Calculated properties

[PBEsol] ZnSiO3 [Pnma]: speed of sound (shear waves, polycrystal) = 5.102 km s⁻¹, elastic Debye temperature θD = 833.6 K
[SevenNet-0 (machine-learned potential)] tetragonal Nb5VNi2 [P-4m2]: speed of sound (shear waves, polycrystal) = 2.210 km s⁻¹, elastic Debye temperature θD = 295.6 K
[PET-MAD-S 1.6+D3(BJ) (machine-learned potential)] monoclinic SrCa5SeTe5 [Cm]: speed of sound (shear waves, polycrystal) = 2.446 km s⁻¹, elastic Debye temperature θD = 255.6 K
[MACE-MPA-0 (machine-learned potential)] monoclinic RuOsPO5 [C2/c]: speed of sound (shear waves, polycrystal) = 2.289 km s⁻¹, elastic Debye temperature θD = 339.9 K